DFT results

We ran r2SCAN+rVV10 on monoclinic SSeSi in P2$_1$/c, No. 14 and found that its DOS effective mass m*$_{DOS}$ (holes) is 8.6 mₑ, its N$_v$ at room temperature is 6.4e+20 per cm³ and its energy offset between the first and second valence bands is 0.00 eV.

When tetragonal Ca$_2$Ge$_3$NiPd$_4$ in P$\bar{4}$m2, No. 115 is calculated with r²SCAN, the magnetization M is 0.0 μB/atom.

We ran r²SCAN on tetragonal Rh$_5$Sc$_4$Zn in P4/mmm, No. 123 and found that its distance between the nearest rhodium and zinc atoms is 2.66 angstrom and its distance between the nearest scandium and rhodium atoms is 2.72 angstrom.

We ran r2SCAN+U on trigonal AmCrO$_6$Te in P$\bar{3}$1c, No. 163 and found that its magnetization M is 0.0 μB/atom.

We ran r2SCAN+rVV10 on monoclinic lithium triflate in P2$_1$/c, No. 14 and found that its m$_e$*[001] is 0.86 mₑ, its electron m* (∥ b) is 1.1 mₑ and its effective electron mass along a* is 3.9 mₑ.

We ran r2SCAN+U shifted to the HSE06 gap on monoclinic GaO$_6$V$_2$ in Cm, No. 8 and found that its RI (long-wavelength limit) is 2.16, its high-frequency dielectric constant is 4.68, its refractive index at a wavelength of 589 nm is 2.24, its static electronic birefringence is 0.146, its refractive-index anisotropy at 589 nm is 0.199 and its photon energy hν at the 1 per micron onset of direct absorption is 1.93 eV.

When MgZrPd2Zn2 in P-3m1 is calculated with r²SCAN, the cell volume per atom is 17 A^3/atom.

We ran r2SCAN+U on trigonal FeO$_6$SbZr in P312, No. 149 and found that its pressure coefficient of the band gap dE_g/dP is -0.3 meV/GPa, its calculated hydrostatic deformation potential of the gap (dE_g/dlnV) is 0.05 eV, its calculated dE_g^dir/d ln V is 0.08 eV, its relative change in magnetic moment per unit volumetric strain, (dM/M)/(dV/V) is 0.04 and its bulk modulus B is 204 GPa.

We ran r²SCAN on NaYbP2S6 in P-1 and found that its ρλ figure of merit along the worst transport axis is 265 ×10⁻¹⁶ Ω m² and its spin polarisation of the current is -85 %.

When VIr6Al5 in Immm is calculated with r²SCAN, the Drude plasma frequency is 2.56 eV, the r.m.s. Fermi speed is 4.75 ×10⁵ m/s, the ρλ is 39.8 ×10⁻¹⁶ Ω m², the minimum plasma frequency is 2.21 eV, the ħω_p (max) is 3.03 eV and the product of bulk resistivity and mean free path (ρ$_{0λ}$) along the optimal axis is 30.3 ×10⁻¹⁶ Ω m².

We ran r2SCAN+U on tetragonal CoF$_8$Fe$_2$ in I$\bar{4}$2m, No. 121 and found that its Néel point is 209 K, its T$_{MF}$ is 302 K, its Curie–Weiss θ is -333 K, its bandwidth of spin-wave excitations is 39 meV, its maximum magnon velocity v$_{max}$ is 13 km/s and its slowest magnon speed is 9.2 km/s.

We ran r²SCAN on rhombohedral NS$_4$Se$_3$Y$_8$ in R$\bar{3}$m, No. 166 and found that its cell volume per atom is 21 A^3/atom.

We ran r²SCAN on orthorhombic Ca$_2$InPd$_2$ in Cmmm, No. 65 and found that its bare conduction-electron plasma energy E$_p$ is 5.37 eV, its lowest principal unscreened plasma frequency is 4.82 eV, its lowest plasmon frequency is 10.24 eV, its plasmonic quality factor −ε$_1$/ε$_2$ at 633 nm is 0.40, its fraction of incident sunlight absorbed by an opaque specimen is 37 % and its T$_{vis}$ of a 10 nm film is 37 %.

We ran HSE06 on rhombohedral Cl$_8$Co$_2$CrTl in R$\bar{3}$, No. 148 and found that its calculated band gap is 2.9 eV.

We ran r2SCAN+U shifted to the HSE06 gap on orthorhombic Cl$_4$Na$_2$V in Cmmm, No. 65 and found that its a-axis refractive index at 589 nm is 1.64, its index of refraction for b-polarized light (589 nm) is 1.66 and its c-axis refractive index at 589 nm is 1.67.

We ran HSE06 on AgCr2S4 in P2/m and found that its calculated band gap is 0.0 eV.

We ran r2SCAN+rVV10 on C24H32FeN8O4 in P-1 and found that its n(N 2p) per atom summed over filled states is 3.3, its centre of gravity of the occupied N 2p states with respect to the top of the valence band is -5.81 eV, its n(H 1s) per atom summed over filled states is 0.7, its centre of gravity of the occupied H 1s states with respect to the top of the valence band is -7.06 eV, its n(Fe 3d) per atom summed over filled states is 6.1 and its centre of gravity of the occupied Fe 3d states with respect to the top of the valence band is -3.07 eV.

We ran r²SCAN on trigonal Ga$_4$La$_3$Si$_6$ in P$\bar{3}$m1, No. 164 and found that its cell volume per atom is 22 A^3/atom.

When rhombohedral CaMg$_3$Zn$_8$ in R3m, No. 160 is calculated with r²SCAN, the average QTAIM atomic volume of Ca is 13.4 Å³, the average QTAIM atomic volume of Mg is 7.1 Å³ and the average QTAIM atomic volume of Zn is 21.1 Å³.

When marinite lithium manganese sulfate is calculated with r2SCAN+U, the average spin moment per Mn atom including induced moments is 5 μB.

When triclinic Ag$_2$AuF$_6$Zn in P$\bar{1}$, No. 2 is calculated with r²SCAN, the mean Bader effective charge Q$_B$ of Ag is 0.78 e, the mean Bader effective charge Q$_B$ of Zn is 1.52 e, the mean Bader effective charge Q$_B$ of Au is 1.10 e and the mean Bader effective charge Q$_B$ of F is -0.70 e.

When K5CoPoO2 in P4/mmm is calculated with HSE06, the calculated band gap is 2.2 eV.

When orthorhombic Ag$_5$AuZn$_6$ in Immm, No. 71 is calculated with r²SCAN, the D(E$_F$) with spin-orbit interaction is 0.22 per eV per atom.

When tetragonal In$_5$MgRh in P4/mmm, No. 123 is calculated with r²SCAN, the DOS(E$_F$) is 0.38 per eV per atom.